Compound & Symmetry & System & Functional & Remark & Result \\
\hline
Ti$_{7}$Ge$_{16}$OsO$_{48}$ & P2 & - & hybrid DFT (HSE06) & the magnetic order is undecided & magnetization M 0.0 μ_B/atom \\
MnFeCo$_{2}$ & Fm-3m & (111)-oriented surface & DFT (r2SCAN) & - & surface energy 2.8 J/m^2 \\
HgGeF6 & R-3 & - & DFT (r2SCAN) & - & bulk elastic modulus 28 GPa \\
KNaSr$_{3}$Ir$_{8}$Si$_{8}$ & I4mm & - & DFT (r2SCAN) & - & average volume per atom 19 Å^3/atom \\
Mn$_{4}$ScN$_{5}$ & Immm & - & DFT (PBEsol) & - & shear elastic modulus 133 GPa; Young's modulus of elasticity 329 GPa \\
LiBe$_{2}$BS$_{4}$ & Pmn2$_{1}$ & - & hybrid DFT (HSE06) & - & calculated electronic band gap 4.2 eV \\
NaLiO & P4/nmm & - & DFT (r2SCAN) & - & average volume per atom 11 Å^3/atom \\
Ca$_{5}$Si$_{4}$B$_{30}$ & Amm2 & - & DFT (r2SCAN) & - & density 2.38 g/cc; E$_{compound}$ − E$_{competing}$ phases 53 meV atom⁻¹; E$_{coh}$ 5.88 eV per atom; total density of states (TDOS) at E$_{F}$ 0.08 per eV per atom \\